First-principles data

When HgGeF6 (R-3) is calculated with r²SCAN+rVV10, the formation enthalpy is -2.31 eV/atom.
When Co4MgY (F-43m, no. 216) is calculated with r2SCAN meta-GGA, the formation enthalpy is -0.07 eV/atom.
When GaAs (Pnnm) is calculated with r2SCAN meta-GGA, the formation enthalpy is -0.41 eV/atom. Experiment gives GaAs (F-43m) a formation enthalpy of -71 kJ/mol (298 K).
When GaZn8Mg3Te12 (P1, no. 1) is calculated with HSEsol, the formation enthalpy is -0.63 eV/atom.
When Cu7Na6O14 (C2/m, no. 12) is calculated with r2SCAN meta-GGA, the formation enthalpy is -1.05 eV/atom.
We ran HSEsol on Mg2Cu8GdLiSi4Te4Se12 (Pm, no. 6) and found that its formation enthalpy is -0.65 eV/atom.
When Ba3RbSi4 (Pmmn, no. 59) is calculated with r²SCAN+rVV10, the formation enthalpy is -0.41 eV/atom.
We ran r2SCAN meta-GGA on Nb2Be7Li2O11 (P3m1, no. 156) and found that its formation enthalpy is -2.79 eV/atom.
We ran r2SCAN meta-GGA on TiCoRu2B (P4/mbm) and found that its formation enthalpy is -0.49 eV/atom.
We ran HSEsol on AlHg2Br5 (C2221, no. 20) and found that its formation enthalpy is -0.88 eV/atom.
When Mn4Co3O14 (C2, no. 5) is calculated with r²SCAN+U+rVV10, the formation enthalpy is -1.34 eV/atom.
When NaCl-type CdSe is calculated with HSE06 hybrid DFT, the formation enthalpy is -0.60 eV/atom. As measured, CdSe (P63mc) has a formation enthalpy of -144.8 kJ/mol, or -0.7504 eV/atom.